Calculations on Rb2AsCl5 [I4mm] with PBEsol yield a formation energy from the elements of -1.42 eV/atom.
Calculations on K2 P1 Rb1 [Fm-3m] with PBEsol yield a formation energy from the elements of -0.18 eV/atom.
With HSE06, we obtain for In1 Ni3 Si2 [P6/mmm] (remark: doubtful: it includes the strain energy of another functional's geometry) a formation energy from the elements of -0.43 eV/atom.
Calculations on Ga2TeSe [P4mm] with OFR2 yield a formation energy from the elements of -0.30 eV/atom.
With MS1, we obtain for C3 N6 Y2 [C2/m] a formation energy from the elements of -0.83 eV/atom.
Calculations on Lu2 N1 S1 [R3m] with PET-OMat-S (machine-learned potential) yield a formation energy from the elements of -1.84 eV/atom.
With WC, we obtain for Hg2 Mg3 Se3 Te2 [Cm] (remark: doubtful: it includes the strain energy of another functional's geometry) a formation energy from the elements of -0.72 eV/atom.
With LAK, we obtain for YAlO2S [P4mm] a formation energy from the elements of -3.09 eV/atom.
Calculations on Cd1 O1 Sr1 Te1 [P63mc] with r2SCAN yield a formation energy from the elements of -1.69 eV/atom.
Calculations on Cd3 Hg1 Se2 Te2 [Amm2] with PBEsol yield a formation energy from the elements of -0.38 eV/atom.
Calculations on ScRh2PtB [P4/mmm] with PET-OMat-S (machine-learned potential) yield a formation energy from the elements of -0.79 eV/atom.
Calculations on Al2 Se1 Te3 Zn1 [P1] with r2SCAN yield a formation energy from the elements of -0.67 eV/atom.
With MACE-MPA-0 (machine-learned potential), we obtain for Ge1 In1 O3 [P-31m] a formation energy from the elements of -1.61 eV/atom.
Calculations on Mg3 S2 Se1 [Immm] with PBEsol yield a formation energy from the elements of -1.41 eV/atom.
With PBEsol, we obtain for Ir3 La1 Zn2 [P6/mmm] a formation energy from the elements of -0.40 eV/atom.
With PET-OMat-S (machine-learned potential), we obtain for Al4 Cu2 Ir1 [Cmmm] a formation energy from the elements of -0.48 eV/atom.
Calculations on Be3HgS3Se [R3m] with LDA yield a formation energy from the elements of -0.76 eV/atom.
With PET-OMAD-S (machine-learned potential), we obtain for Nb5 V2 [R-3m] a formation energy from the elements of 0.05 eV/atom.
Calculations on CoCuAl [P4/nmm] with r2SCAN yield a formation energy from the elements of -0.25 eV/atom.
With r2SCAN-L, we obtain for As2 La1 Ni1 Ti1 [I-4m2] a formation energy from the elements of -0.99 eV/atom.
With RPA@r2SCAN, we obtain for MgS [F-43m] a formation energy from the elements of -1.78 eV/atom. As measured, MgS (Fm-3m) has a formation enthalpy of -346 kJ/mol, or -1.793 eV/atom (298.15 K).
With HSE06, we obtain for Mn1 O6 Sn1 Sr2 [I4/m] a formation energy from the elements of -2.25 eV/atom.
With WC, we obtain for Al9 Mo2 Nb1 [Fmmm] a formation energy from the elements of -0.32 eV/atom.
Calculations on Al1 Ca1 In1 S4 [Cmcm] with r2SCAN+rVV10 yield a formation energy from the elements of -1.48 eV/atom.